When decomposition of surface-bound CCCC to surface CCC and a C adatom on Si-terminated tetragonal MoSi2(112) is calculated with r2SCAN+rVV10//rev-vdW-DF2 (remark: the same calculation in rev-vdW-DF2 missed its lab check), the Ea from the adsorbed reactant is 1.77 eV.
When the dissociation of adsorbed AlH3Cl into adsorbed AlH2Cl and H on Mo(110) is calculated with RPBE//rev-vdW-DF2 (remark: a bond is so stretched that an adsorbate may be little more than its pieces; the program warned about an electronic state; the barrier may be too low, as DFT didn't follow the whole path), the Ea from the adsorbed reactant is 0.45 eV.
When the dissociation of adsorbed RuO4 into adsorbed RuO3 and O on Ru(10-11) is calculated with RPBE//rev-vdW-DF2 (remark: it probably has a faster way to split), the Ea from the adsorbed reactant is 0.06 eV and the Ea,app (from the gas-phase reactant) is -4.31 eV.
When Ir(PF3)3* → Ir(PF3)2* + PF3* on Al/Ir-terminated IrAl(110) is calculated with rev-vdW-DF2 (remark: this method missed its lab check; a lower path, on which other bonds change too, may exist), the Ea from the adsorbed reactant is 0.75 eV.
We ran optB88-vdW//rev-vdW-DF2 on the surface reaction Ir(cyclo[CCHCHCHCH])_ads → Ir_ads + cyclo[CCHCHCHCH]_ads on Ir(211) (remark: the same calculation in rev-vdW-DF2 missed its lab check) and found that its Ea from the adsorbed reactant is 1.32 eV.
When N(CH3)2 group transfer from adsorbed Al(N(CH3)2)(CH3)2 to the Al-terminated Al3Ta(110) surface leaving adsorbed Al(CH3)2 is calculated with rev-vdW-DF2 (remark: this method missed its lab check), the Ea from the adsorbed reactant is 0.83 eV and the Ea,app (from the gas-phase reactant) is -1.13 eV.
We ran optB88-vdW//rev-vdW-DF2 on the reaction WOF3* → WF3* + O* on Si-terminated tetragonal WSi2(112) (remark: the same calculation in rev-vdW-DF2 missed its lab check; a much lower path may exist) and found that its Ea from the adsorbed reactant is 1.36 eV.
When CCCHCC* → CHCC* + C2* on Al/Ni-terminated NiAl(110) is calculated with optB88-vdW//rev-vdW-DF2 (remark: the same calculation in rev-vdW-DF2 missed its lab check), the Ea from the adsorbed reactant is 1.65 eV.
When the reaction C2H5* → C2H4* + H* on Ni/Si-terminated NiSi(111) is calculated with r2SCAN+rVV10//rev-vdW-DF2 (remark: the same calculation in rev-vdW-DF2 missed its lab check), the Ea from the adsorbed reactant is 1.53 eV.
We ran optB88-vdW//rev-vdW-DF2 on Mo(NH)F3* → Mo(NH)F2* + F* on the Mo/N-terminated β-Mo2N(001) surface (remark: the same calculation in rev-vdW-DF2 missed its lab check) and found that its Ea from the adsorbed reactant is 1.05 eV.
When the reaction Ru(chd)(CO)* → Ru(CO)* + chd* on Al-terminated RuAl(100) (chd: 1,3-cyclohexadiene) is calculated with rev-vdW-DF2 (remark: this method missed its lab check; only an estimate, as no saddle converged), the Ea from the adsorbed reactant is 1.82 eV.
When the reaction CH2OH* → CH2* + OH* on Si-terminated C49-TiSi2(021) (axes a < c < b) is calculated with r2SCAN+rVV10//rev-vdW-DF2 (remark: the same calculation in rev-vdW-DF2 missed its lab check; the surface itself rearranges), the Ea from the adsorbed reactant is 0.94 eV.
We ran r2SCAN+rVV10//rev-vdW-DF2 on the elementary step CH2C* → CH2* + C* on NiSi2(111) with Si termination (remark: the same calculation in rev-vdW-DF2 missed its lab check; the surface itself rearranges; a much lower path may exist) and found that its Ea from the adsorbed reactant is 2.66 eV.
We ran optB88-vdW//rev-vdW-DF2 on breakdown of CNC already adsorbed on cobalt (0001) into CN* and adsorbed C (remark: the same calculation in rev-vdW-DF2 missed its lab check) and found that its Ea from the adsorbed reactant is 0.46 eV.
We ran r2SCAN+rVV10//rev-vdW-DF2 on CH3NHCH2* dissociation to CH3NHCH* + H* on Si-terminated RhSi(011), a MnP-type structure indexed with b < a < c (remark: the same calculation in rev-vdW-DF2 missed its lab check) and found that its Ea from the adsorbed reactant is 0.82 eV.
We ran optB88-vdW//rev-vdW-DF2 on the reaction cyclo[C(CH2CH3)CH2CH2CHCH]* → EtCpH* + H* on Al/Co-terminated CoAl(110) (EtCpH: 1-ethylcyclopentadiene) (remark: the same calculation in rev-vdW-DF2 missed its lab check) and found that its Ea from the adsorbed reactant is 0.55 eV.
We ran rev-vdW-DF2 on the reaction cyclo[CCCHCHCH]* → CCHCHCHC* on Al/Rh-terminated RhAl(110) (remark: this method missed its lab check) and found that its Ea from the adsorbed reactant is 0.88 eV.
When the reaction PO* → O* + P* on Al/Sc-terminated Al3Sc(111) is calculated with r2SCAN+rVV10//rev-vdW-DF2 (remark: the same calculation in rev-vdW-DF2 missed its lab check; the saddle has no imaginary mode on a rigid slab), the Ea from the adsorbed reactant is 0.31 eV.
We ran r2SCAN+rVV10//rev-vdW-DF2 on the reaction AlH(Cp)* → Al(Cp)* + H* on Al-terminated θ-CuAl2(001) (remark: the same calculation in rev-vdW-DF2 missed its lab check) and found that its Ea from the adsorbed reactant is 0.39 eV.
When *CH3OH → *CH3O + *H on Rh(111) predosed with chlorine to 6.0 atoms nm⁻² (supercell area of 1.01 nm²) is calculated with rev-vdW-DF2 (remark: this method missed its lab check on clean surfaces' barriers), the Ea from the adsorbed reactant is 1.06 eV, the activation energy of the reverse reaction from the separately adsorbed products is 0.56 eV, the Ea,app (from the gas-phase reactant) is 0.31 eV and the ETS(covered) − ETS(clean), both relative to the gas phase is 0.15 eV.
When the reaction TaI4* → TaI3* + I* on Si-terminated TaSi2(10-12) is calculated with optB88-vdW//rev-vdW-DF2 (remark: the same calculation in rev-vdW-DF2 missed its lab check), the Ea from the adsorbed reactant is 0.00 eV.
When the reaction CH3C(C)CH* → CH2C(C)CH* + H* on N-terminated ε-TaN(10-11) is calculated with RPBE//rev-vdW-DF2, the Ea from the adsorbed reactant is 1.44 eV.
When SiF2CH3* dissociation to CH3* + SiF2* on CoSi2(111)-Si is calculated with r2SCAN+rVV10//rev-vdW-DF2 (remark: the same calculation in rev-vdW-DF2 missed its lab check), the Ea from the adsorbed reactant is 0.65 eV.
When loss of one I atom from adsorbed AlClI2 to the surface, forming AlClI* and I*, on Al-terminated Al3Ti(110) is calculated with optB88-vdW//rev-vdW-DF2 (remark: the same calculation in rev-vdW-DF2 missed its lab check), the Ea from the adsorbed reactant is 0.06 eV and the Ea,app (from the gas-phase reactant) is -2.23 eV.